{"compound": "tetragonal Ga2TiHf2(100) slab", "space_group": "P4/mbm", "system": "6.9 Å slab", "method": "PET-OMat-S (machine-learned potential)", "E_surf [J/m^2]": 2.08}
{"compound": "hexagonal ScCaB4(11-20) slab", "space_group": "P6/mmm", "system": "9.5 Å slab", "method": "PET-OMAD-S (machine-learned potential)", "E_surf [J/m^2]": 2.15}
{"compound": "rhombohedral CuLi3Cl4(11-20) slab", "space_group": "R3m", "system": "3.8 Å slab", "method": "r2SCAN+D3(BJ)", "E_surf [J/m^2]": 0.32}
{"compound": "tetragonal AgF2(101) slab", "space_group": "I4/mcm", "system": "6.1 Å slab", "method": "r2SCAN+SOC", "E_surf [J/m^2]": 0.35}
{"compound": "monoclinic CdAs2(001) slab", "space_group": "P21/c", "system": "4.1 Å slab", "method": "DFT (r2SCAN)", "E_surf [J/m^2]": 0.42}
{"compound": "CaZn2GaAl", "space_group": "Imm2", "system": "(100) surface, 8.1 Å film", "method": "MACE-MPA-0 (machine-learned potential)", "E_surf [J/m^2]": 0.90}
{"compound": "cubic NiBaSb(001) slab", "space_group": "P213", "system": "6.8 Å slab", "method": "DFT (r2SCAN)", "E_surf [J/m^2]": 0.62}
{"compound": "orthorhombic VNbC(010) slab", "space_group": "Pnma", "system": "8.9 Å slab", "method": "DFT (r2SCAN)", "E_surf [J/m^2]": 3.12}
{"compound": "tetragonal CaRb2Cl2I2(100) slab", "space_group": "I4/mmm", "system": "5.3 Å slab", "method": "HSEsol", "remark": "doubtful: it includes the strain energy of another functional's geometry", "E_surf [J/m^2]": 0.17}
{"compound": "Sr2YSbO6", "space_group": "P21/c", "system": "(010) surface, 5.9 Å film", "method": "DFT (PBEsol)", "E_surf [J/m^2]": 1.22}
{"compound": "trigonal HfZnN2(11-20) slab", "space_group": "P3m1", "system": "6.5 Å slab", "method": "HSE12", "remark": "doubtful: it includes the strain energy of another functional's geometry", "E_surf [J/m^2]": 1.63}
{"compound": "YMnPdSi2", "space_group": "I-4m2", "system": "(100) surface, 6.0 Å film", "method": "DFT (PBEsol)", "E_surf [J/m^2]": 1.99}
{"compound": "orthorhombic CoB(110) slab", "space_group": "Pnma", "system": "7.8 Å slab", "method": "DFT (PBEsol)", "E_surf [J/m^2]": 3.18}
{"compound": "half-Heusler ZrIrAs", "space_group": "F-43m", "system": "(110) surface, 17.2 Å film", "method": "hybrid DFT (HSE06)", "remark": "doubtful: it includes the strain energy of another functional's geometry", "E_surf [J/m^2]": 1.87}
{"compound": "cubic AlCuNiIr(110) slab", "space_group": "F-43m", "system": "8.2 Å slab", "method": "hybrid DFT (HSE06)", "remark": "doubtful: it includes the strain energy of another functional's geometry", "E_surf [J/m^2]": 2.09}
{"compound": "V4InGaC2", "space_group": "P-6m2", "system": "(11-20) surface, 5.9 Å film", "method": "DFT (r2SCAN)", "E_surf [J/m^2]": 2.51}
{"compound": "α-Nb2C(010) slab", "space_group": "Pnma", "system": "4.6 Å slab", "method": "DFT (PBEsol)", "E_surf [J/m^2]": 3.24}
{"compound": "orthorhombic Cd3S2Te(010) slab", "space_group": "Fdd2", "system": "19.2 Å slab", "method": "DFT (r2SCAN)", "E_surf [J/m^2]": 0.33}
{"compound": "trigonal MoTiN2(10-10) slab", "space_group": "P-3m1", "system": "4.9 Å slab", "method": "DFT (LDA)", "remark": "doubtful: it includes the strain energy of another functional's geometry", "E_surf [J/m^2]": 2.29}
{"compound": "AlB2-type MoB2(11-20) slab", "system": "6.0 Å slab", "method": "r2SCAN+rVV10", "remark": "doubtful: it includes the strain energy of another functional's geometry", "E_surf [J/m^2]": 2.49}
{"compound": "orthorhombic TiRb2F5(100) slab", "space_group": "Immm", "system": "10.0 Å slab", "method": "DFT (PBEsol)", "E_surf [J/m^2]": 0.39}
{"compound": "orthorhombic FeAsO4(100) slab", "space_group": "Pmn21", "system": "5.8 Å slab", "method": "PBEsol+U", "remark": "not the ground state; doubtful: it includes the strain energy of another functional's geometry", "E_surf [J/m^2]": 0.75}
{"compound": "Ag3AuSe2", "space_group": "R32", "system": "(10-10) surface, 4.2 Å film", "method": "DFT (LDA)", "remark": "doubtful: it includes the strain energy of another functional's geometry", "E_surf [J/m^2]": 0.43}
{"compound": "tetragonal AgBa2O4(001) slab", "space_group": "I4/mmm", "system": "12.9 Å slab", "method": "hybrid DFT (HSE06)", "remark": "doubtful: it includes the strain energy of another functional's geometry", "E_surf [J/m^2]": 0.44}
{"compound": "tetragonal SnIn8(110) slab", "space_group": "I4/mmm", "system": "20.4 Å slab", "method": "PET-OMAD-S (machine-learned potential)", "E_surf [J/m^2]": 0.42}
{"compound": "hexagonal CrTiAs(10-10) slab", "space_group": "P-62m", "system": "5.7 Å slab", "method": "DFT (r2SCAN)", "remark": "doubtful", "E_surf [J/m^2]": 1.61}
{"compound": "monoclinic FeSeS(010) slab", "space_group": "P21/c", "system": "11.0 Å slab", "method": "PET-OMat-S (machine-learned potential)", "E_surf [J/m^2]": 0.91}
{"compound": "tetragonal YLaBC2(100) slab", "space_group": "I4mm", "system": "5.6 Å slab", "method": "WC", "remark": "doubtful: it includes the strain energy of another functional's geometry", "E_surf [J/m^2]": 1.82}
{"compound": "cubic AlCuCoRu(110) slab", "space_group": "F-43m", "system": "4.1 Å slab", "method": "MACE-MPA-0 (machine-learned potential)", "E_surf [J/m^2]": 1.76}
{"compound": "tetragonal MgBaAsH(100) slab", "space_group": "P4/nmm", "system": "11.0 Å slab", "method": "DFT (r2SCAN)", "E_surf [J/m^2]": 0.82}
{"compound": "trigonal In2Cu3(0001) slab", "space_group": "P-3m1", "system": "21.5 Å slab", "method": "DFT (PBEsol)", "E_surf [J/m^2]": 1.11}
{"compound": "RhGa3", "space_group": "P42/mnm", "system": "(100) surface, 6.5 Å film", "method": "DFT (r2SCAN)", "E_surf [J/m^2]": 1.49}